Calculated properties

compound, symmetry, system, functional, remark, result
w-aluminum nitride, -, "Hg replacing Al, charge 0, spin 1/2, about C3v symmetry, nucleus: N with 3 Al at 1.83 to 1.87 Å and 1 Hg at 2.16 Å, 3.54 Å from the atom with the most spin, mean of 3 alike", r2SCAN on HSE06 geometries, -, C_Q(¹⁴N) 2.05 MHz; site spin magnetisation (Voronoi-cell integration) 0.060 electrons
monoclinic hafnium oxide, #14, "Sn–H complex (Sn_Hf–H_i), μ_tot(q = -1) = 0 μB, μ_tot(q = -2) = 1 μB, q = -2 in a metastable atomic configuration", DFT-r2SCAN, one charge is never the lowest (negative U); the pair isn't bound at some charges; this method missed its lab check, (-/2-) thermodynamic transition level above the valence band edge 4.41 eV; (-/2-) thermodynamic transition level below the conduction band edge 0.17 eV
the aqueous cleavage of the Zr-O bond of Zr(OSiH3)2(OH)-OSiH3 (a cluster model of a silicate of Zr) by H2O2 (keeping its O-O bond), -, "3 further explicit waters, etchant at 1 mol/L, a path on which the metal first binds the new group", LC-ωPBE-D3(BJ)/SMD//B3LYP-D4, "this method missed its lab check; includes the metal's uptake of water; the metal may hold too few waters; forms with a further bridge, which can be much lower, were left out", "Gibbs free energy of association of the separated reactants into the reactant complex at 25 °C -23.0 kJ mol⁻¹; first transition-state free energy referenced to the reactants at infinite separation (zirconium–oxygen bond formation, 25 °C) 5.5 kJ mol⁻¹; ΔG(INT1) at 25 °C relative to separated reactants (scissile bond intact, incoming non-water ligand coordinated to the metal) -13.9 kJ mol⁻¹; Gibbs free energy of TS2 (2 H transfers) relative to the separated reactants at 25 °C 4.9 kJ mol⁻¹; Gibbs free energy change at 25 °C from the separated reactants to the second intermediate, with the bond intact and a new non-water ligand on the metal center -14.1 kJ mol⁻¹; Gibbs free energy of TS3 (2 H transfers) relative to the separated reactants at 25 °C -7.6 kJ mol⁻¹"
[Co(C3H2O4)(OH)(H2O)3](aq), -, "octahedral, singlet, ligand bound by 2 carboxyl O; ligand, in any protonation state: malonate", ωB97M-V/SMD//B3LYP-D4 with no outer waters, -, HOMO energy -10.070 eV; energy of the lowest unoccupied molecular orbital (which may be diffuse) 0.084 eV; implicit-solvent free energy of solvation -237.8 kJ mol⁻¹; dipole moment 19.35 D
α-Al2O3(1-102) fluorinated to 8.2 terminal F plus 8.2 bridging F per nm², -, "surface Al atom (bonded to 3 F, and to Cl of the adsorbate; 0.4 Å above the adsorbate-free surface's top heavy atom) beside reacted HfCl4 (split into Cl3Hf (on F) and Cl (on Al)), 0.82 nm⁻² coverage", PBEsol ΔSCF on r2SCAN+rVV10 geometries, "its lab check passed, but had no case like this; the surface is metastable, as it has a lower form; other products may be lower", Al 2p3/2 binding energy shift relative to the substrate peak 0.58 eV
bare Au(111) surface, -, "ordered monolayer of the phosphonic acid C11H25O4P (R-PO(OH)2 → RPO3H* + ½ H2, R = 11-hydroxyundecyl), 4.58 × 10¹⁴ molecules/cm², 1 per cell", BEEF-vdW on rev-vdW-DF2 geometries, not checked against measurements; without the herringbone reconstruction, "average reaction energy per adsorbate (uncoated surface and gas as reference, negative = favourable) -0.72 eV; work function of the bare surface 5.34 eV"
"(La, Ga) co-substituted perovskite BaTiO3 (1 La on Ba sites and 1 Ga on Ti sites per 8 formula units)", -, "single quasi-random supercell, zero stress", HSE06 on r2SCAN+rVV10 geometries, not checked against measurements, formation energy relative to 0.875 perovskite BaTiO3 + 0.125 perovskite LaGaO3 27.4 meV per formula unit
surface reaction SiH3Cl* → SiH3* + Cl* on the (110) face of CsCl-type RuSi with mixed Ru–Si termination and 2.1 preadsorbed C(CH2)3 per nm², -, "0.97 nm² cell, tmm: trimethylenemethane", r2SCAN+rVV10//rev-vdW-DF2, not checked against measurements; it may split as it lands, ΔE of reaction with adsorbates at infinite separation 0.06 eV
C, Fd-3m, "N on C's site next to N on C's site, charge +1, spin 1/2, about D3d symmetry, nucleus: C with 4 C at 1.54 Å, 4.36 Å from the atom with the most spin, mean of 6 alike", DD-PBE0 on HSE06 geometries, -, carbon-13 contact hyperfine coupling 0.50 MHz; ¹³C anisotropic hyperfine parameter b (A∥ = a + 2b) 0.20 MHz; site spin magnetisation (Voronoi-cell integration) 0.000 electrons
"second intermediate in the aqueous cleavage of the Si-O bond of SiF-O at a corner of the prism Si6O9, on the edge between its two triangles, whose other corners bear H (a cluster model of SiO2) by HF2⁻", -, "3 further explicit waters, etchant at 1 mol/L, associative path; at this point: adduct", ωB97M-V/SMD//B3LYP-D4, -, Si-O WBO (bond to leaving group) 0.53; charge of the central Si in Knizia's intrinsic atomic orbital scheme 1.92 e; IAO partial charge of the leaving oxygen atom -1.01 e
a-InZnO (In:Zn = 2:1), -, "In atom (bonded to 5 O; 3.64 Å from the defect) at interstitial H (charge +1; as a hydroxyl; nearest metals Zn at 2.4 Å, In at 2.6 Å, Zn at 2.8 Å, In at 2.9 Å and In at 2.9 Å)", HSE06 on r2SCAN geometries, "such values missed their lab check, which had only other elements; a learned potential made the glass", ¹¹⁵In NQCC (C_Q) 361 MHz
surface reaction CH3CH2I_ads → CH3CHI_ads + H_ads on Ru(0001) with 9.8 × 10¹⁴ cm⁻² of preadsorbed CO, -, supercell area of 1.02 nm², harmonic transition-state theory on optB88-vdW//rev-vdW-DF2, the same calculation in rev-vdW-DF2 missed its lab check on clean surfaces' barriers; an adsorbed state may be short-lived; further bonds break past the saddle, log10 of the reverse reaction rate per site in s⁻¹ at unit coverages and 300 °C 9.0
MgAl2O4 spinel, Fd-3m, P on Mg's site, DD-RSH-CAM, the host's gap may be too wide, (3+/+) thermodynamic transition level above the valence band edge 6.05 eV; (3+/+) thermodynamic transition level below the conduction band edge 3.19 eV; (+/-) thermodynamic transition level above the valence band edge 6.86 eV; (+/-) thermodynamic transition level below the conduction band edge 2.38 eV
beta-gallium oxide, -, "Zn–vacancy complex (Zn_Ga–V_O), charge 0, spin 1/2, on the O site with 3 Ga at a mean 1.91 Å and the Ga site with 6 O at a mean 2.00 Å, about C1 symmetry, nucleus: Ga with 3 O at 1.84 to 1.88 Å, with the most spin", r2SCAN on HSE06 geometries, this charge is never the stable one; the isotropic part lacks core polarization; in a test radical the isotropic part was over 25% off the all-electron value, ⁶⁹Ga isotropic hyperfine coupling 2446 MHz; dipolar hyperfine coupling T(⁶⁹Ga) (A∥ = A_iso + 2T) 75.3 MHz
cubic yttrium oxide, -, "Zr–Zr complex (Zr_Y–Zr_Y), charge -1, spin 1/2, on the Y site with 6 O at a mean 2.28 Å and the Y site with 6 O at a mean 2.28 Å, about C1 symmetry, nucleus: Zr with 6 O at 2.10 to 2.81 Å, part of the defect, 3.49 Å from the atom with the most spin", DFT-HSE06, "hardly checked against measurements for such a metal; the orbital term is left out, and may be large; the isotropic part lacks core polarization", "b(⁹¹Zr) (axial hf coupling, A∥ = a + 2b) 0.34 MHz"
4H-silicon carbide, -, "pair made of Mg replacing Si and vanadium replacing Si, 4H polytype, -2 charge state, C1 symmetry", PBEsol at r2SCAN's lattice, -, average distance between the defect Mg atom and 4 neighboring C atoms 2.088 Å
Ga vacancy near the interface of SiO2 on the polar faces of Al0.25Ga0.75N, -, "3.9 Å into the Al0.25Ga0.75N from interface 2, the N face, (000-1), of Al0.25Ga0.75N against SiO2, at a site bonded to 4 N, Fermi level at the VBM of Al0.25Ga0.75N, against α-Ga", DFT-r2SCAN, one site in one model; the defect moves or rebonds away from this site; not converged with the cell's size; not checked against measurements, ΔH_f (q = +3) 5.63 eV
gaseous ZnEt(NH2), -, name: amido(ethyl)zinc, binary-encounter-Bethe (BEB) theory on Hartree-Fock orbitals with an ωB97M-V threshold, this method missed its lab check, total electron ionization (EI) cross-section maximum 11.2 Å²
BeSe, F-43m, "in shear on (111) along [11-2], other stresses relaxed", DFT-PBEsol, -, true (Cauchy) shear stress when sheared by 1.4% 0.62 GPa; true (Cauchy) shear stress when sheared by 3.5% 1.49 GPa; true (Cauchy) shear stress when sheared by 7% 2.80 GPa; true (Cauchy) shear stress when sheared by 10.5% 3.93 GPa; true (Cauchy) shear stress when sheared by 14% 4.89 GPa; true (Cauchy) shear stress when sheared by 17.5% 5.69 GPa
wurtzite ZnO, P63mc, "Al on Zn's site next to N on O's site, in its lowest form at each charge", HSEsol, the pair may not be bound; not checked against measurements, "relaxation volume in charge state +1 with the Fermi level at the valence band maximum -0.6 Å^3; relaxation volume at charge +1, Fermi level at the bottom of the conduction band 1.7 Å^3; sensitivity of the defect formation energy to biaxial tensile strain in the (001) plane, charge state +1, electron chemical potential at the VBM -50 meV/%; linear coefficient of E_f(ε) for uniaxial stress in the [100] direction, ε > 0 in tension, charge state +1, ε_F at the VBM -14 meV/%"
the reaction Ru(EtCp)2* → Ru(EtCp)* + (EtCp)* on Al-terminated RuAl(100) precovered with 6.2 CH3 per nm², -, 1.61 nm² cell, harmonic transition-state theory on optB88-vdW//rev-vdW-DF2, "the same calculation in rev-vdW-DF2 missed its lab check on clean surfaces' barriers; only an estimate, as no saddle converged; may be too fast, as any rise to the separated fragments isn't counted", "log10 of the forward rate constant in s⁻¹ at 200 °C -15.5; log10 of the forward rate constant in s⁻¹ at 300 °C -10.6; log10 of the forward rate constant in s⁻¹ at 400 °C -7.2; base-10 logarithm of the reaction probability per incident gas molecule at 300 °C, if not blocked by the layer -20.6"
niobium nitride, #187, "vacancy-mediated Sb diffusion, on the Nb sublattice, in a pair with one Nb vacancy", DFT-r2SCAN, not checked against measurements; activation energies built on it missed their lab check, "migration barrier within the (001) plane 3.06 eV; upper-bound activation energy for migration in three dimensions 3.50 eV; highest saddle-point energy for solute jumps, relative to the most stable solute–vacancy pair 1.47 eV"
a (111) superlattice of perovskite BaTiO3 and CaTiO3, -, "3 and 1 cation planes in turn, stress-free, space group P1, pseudocubic axes a ≤ b ≤ c", DFT (LDA), not checked against measurements, lattice parameter a 3.893 Å; unit-cell dimension b 3.899 Å; unit cell parameter c 3.973 Å; V/f.u. 60.31 Å^3; average bond angle at the anions bridging octahedra 172.1 deg; max. cell-angle deviation from 90° 0.2 deg
LaCl3(10-10), -, "reaction La(CF3COO)2* + Cl* + CF3COOH(g) → La(CF3COO)3* + HCl(g) at a top La atom (originally bonded to 8 Cl), 1.96 nm² supercell", HSE06-D3(BJ)//r2SCAN+rVV10, not checked against measurements, energy of reaction for ligand uptake 0.03 eV